Calculated properties

| formula | space group | system | method | remark | d_min(Na–Se), q = -1 [angstrom] |
|---|---|---|---|---|---|
| GeAsSe | Pnna | sodium in an interstitial position | r2SCAN+rVV10 | this charge state isn't settled | 2.72 |